Q: What does HSE12 give for MgZrIrCo (space group F-43m, No. 216)?
A: The density of states N(E) averaged over approximately E<sub>F</sub> ± 0.2 eV is 0.054 states/eV per atom, the Hill shear modulus is 109.2 GPa, the isotropic Young's modulus in the Voigt–Reuss–Hill (VRH) scheme is 271.2 GPa, the single-crystal elastic constant C11 is 296.5 GPa, the single-crystal elastic constant C12 is 113.8 GPa and the single-crystal elastic constant C44 is 123.1 GPa.

Task: estimate the r2SCAN+D3(BJ)+SOC result for Ta3B2 (space group P4/mbm).
Answer: density of states N(E) averaged over approximately E<sub>F</sub> ± 0.2 eV 0.245 states/eV per atom

Task: estimate the r²SCAN result for VIrO<sub>4</sub> (space group Cmmm, No. 65).
Answer: density of states N(E) averaged over approximately E<sub>F</sub> ± 0.2 eV 0.507 states/eV per atom, electron spin polarization in an energy window around E<sub>F</sub> 38.24 % and largest on-site spin moment 0.865 μB

Task: estimate the PBEsol result for NiRh2Al3 (space group P-3m1).
Answer: density of states N(E) averaged over approximately E<sub>F</sub> ± 0.2 eV 0.624 states/eV per atom, orientationally averaged unscreened plasma frequency 5.372 eV, in-plane Drude plasma frequency 5.410 eV, ω<sub>p</sub> ∥ c 5.296 eV, ρ × λ (directional average) 9.361 10⁻¹⁶ Ω m² and ρλ figure of merit for basal-plane transport 9.321 10⁻¹⁶ Ω m²

Q: What does optB86b-vdW give for BaLaPd2P2 (space group P-3m1)?
A: The density of states N(E) averaged over approximately E<sub>F</sub> ± 0.2 eV is 0.267 states/eV per atom.

Task: estimate the HSE06 result for YNi<sub>3</sub>Zn<sub>2</sub> (space group Cmmm, No. 65).
Answer: density of states N(E) averaged over approximately E<sub>F</sub> ± 0.2 eV 0.503 states/eV per atom

Q: What does AM05 give for Y2ZnIn3 (space group Cm)?
A: The density of states N(E) averaged over approximately E<sub>F</sub> ± 0.2 eV is 0.535 states/eV per atom.

Task: estimate the r²SCAN result for Ag<sub>8</sub>CuNi (space group Cmmm, No. 65) (+3% (001) biaxial strain, out-of-plane dimension fixed).
Answer: density of states N(E) averaged over approximately E<sub>F</sub> ± 0.2 eV 0.311 states/eV per atom, E(ε) − E(0) 19.37 meV per atom and average of the two in-plane principal stresses (tension taken as positive) 5.931 GPa

Q: What does PBEsol give for Li<sub>4</sub>CaN<sub>2</sub> (space group R-3m, No. 166)?
A: The density of states N(E) averaged over approximately E<sub>F</sub> ± 0.2 eV is 0.426 states/eV per atom.

Task: estimate the vdW-DF3-opt2 result for Ta<sub>2</sub>HfVN<sub>4</sub> (space group P4mm, No. 99) (same cell size and shape as Ta<sub>2</sub>NbVN<sub>4</sub>).
Answer: density of states N(E) averaged over approximately E<sub>F</sub> ± 0.2 eV 0.476 states/eV per atom

Q: What does HSE06 give for Ca<sub>3</sub>CoO<sub>6</sub> (space group C2/m, No. 12)?
A: The density of states N(E) averaged over approximately E<sub>F</sub> ± 0.2 eV is 0.052 states/eV per atom, the electron spin polarization in an energy window around E<sub>F</sub> is -100 % and the largest on-site spin moment is 1.751 μB.

Q: What does rev-vdW-DF2 give for SrHgIn<sub>2</sub>Ge (space group I4mm, No. 107) (remark: doubtful)?
A: The density of states N(E) averaged over approximately E<sub>F</sub> ± 0.2 eV is 0.328 states/eV per atom.

Q: What does HSE06 give for PdIn (space group Pm-3m) (+1.5% uniaxial strain along [111])?
A: The density of states N(E) averaged over approximately E<sub>F</sub> ± 0.2 eV is 0.266 states/eV per atom, the average electron speed at the Fermi level is 12.95 10⁵ m/s, the E(ε) − E(0) is 2.229 meV per atom and the σ (uniaxial, tension positive) is 2.352 GPa.

Q: What does N12 give for Cu<sub>3</sub>Se<sub>2</sub> (space group R32, No. 155) (same cell size and shape as Pd<sub>3</sub>Se<sub>2</sub>)?
A: The density of states N(E) averaged over approximately E<sub>F</sub> ± 0.2 eV is 0.971 states/eV per atom.

Task: estimate the r²SCAN result for BaAuO<sub>2</sub> (space group P6<sub>3</sub>/mmc, No. 194) (+3.38% shear deformation between [0001] and [11-20]).
Answer: density of states N(E) averaged over approximately E<sub>F</sub> ± 0.2 eV 1.558 states/eV per atom, E(ε) − E(0) 0.449 meV per atom and stress in shear 0.180 GPa

Q: What does OFR2 give for MgIr2Sn2 (space group P-3m1) (+1.5% biaxial strain in the (11-20) plane)?
A: The density of states N(E) averaged over approximately E<sub>F</sub> ± 0.2 eV is 0.390 states/eV per atom, the E(ε) − E(0) is 5.123 meV per atom and the average of the two in-plane principal stresses (tension taken as positive) is 3.285 GPa.